## Ti2Ta2Mo (space group C2/m)
r2SCAN meta-GGA results
states at the Fermi level: 1.12 per eV per atom

## RbNaLi6Si2O8 (space group C2/m)
r2SCAN + SOC results
valence spin splitting: 0.00 meV
valence spin splitting coefficient α: 0.00 eV Å
conduction spin splitting: 0.00 meV
conduction spin splitting coefficient α: 0.00 eV Å

## Sc2MgZn3 (space group P-3m1)
r2SCAN meta-GGA results
states at the Fermi level per eV per atom of its element (Sc 3d): 1.09
states at the Fermi level per eV per atom of its element (Zn 3d): 0.013

## WCr3Ir4 (space group I4/mmm)
r2SCAN meta-GGA results
log moment slope with log volume: 1.85
hydrostatic bulk modulus: 238 GPa

## Na5ICl4 (space group I4/m)
r2SCAN+rVV10 results
quadrupole coupling size (Cl): 1.29 MHz
highest NQR line (Cl): 0.742 MHz

## TlRuO4Cl (space group C2/m)
r2SCAN+rVV10 results
mean Bader basin volume (Tl): 19.6 Å³
mean Bader basin volume (Ru): 13.0 Å³
mean Bader basin volume (Cl): 31.2 Å³
mean Bader basin volume (O): 16.5 Å³

## Ti7V6 (space group R-3m)
r2SCAN meta-GGA results
volume: 15.5 Å³ per atom

## Mg5In6 (space group C2/m)
r2SCAN meta-GGA results
width of hyperbolic range: 0.00 eV
mean interband ε2 from 800 to 2500 nm: 73

## SmOs4B4 (space group P4_2/n)
r2SCAN meta-GGA results
electrons per atom (filled shells, Sm 5d): 2.0
band centre from the Fermi level (filled shells, Sm 5d): -2.96 eV
electrons per atom (filled shells, Os 5d): 6.8
band centre from the Fermi level (filled shells, Os 5d): -3.56 eV
electrons per atom (filled shells, B 2p): 2.5
band centre from the Fermi level (filled shells, B 2p): -4.81 eV

## LiLa2Fe2Po2O12 (space group P3)
r2SCAN+U results
Curie Weiss temperature: 80 K

## Ba2MoO5 (space group Pna2_1)
r2SCAN meta-GGA results
mean Bader basin volume (Ba): 22.9 Å³
mean Bader basin volume (Mo): 8.7 Å³
mean Bader basin volume (O): 13.8 Å³

## KSc5Po8 (space group C2/m)
r2SCAN+rVV10 results
volume: 33.4 Å³ per atom

## Na2AgRhF8 (space group Cmmm)
r2SCAN meta-GGA results
formation energy: -2.10 eV per atom

## ScTa3Fe8 (space group R3m)
r2SCAN meta-GGA results
magnetic moment: 1.28 μB per atom

## ScRh2Cu (space group P4/mmm)
r2SCAN meta-GGA results
wavelength (dip in reflectance): 660 nm
reflectance (dip in reflectance): 51 %

## BaB2Se4 (space group Cccm)
r2SCAN+rVV10 results
shear modulus: 19.3 GPa
Young's modulus: 49.8 GPa
Poisson ratio: 0.29
density: 4.63 g/cm³
hydrostatic bulk modulus: 37.2 GPa
universal anisotropy index: 1.4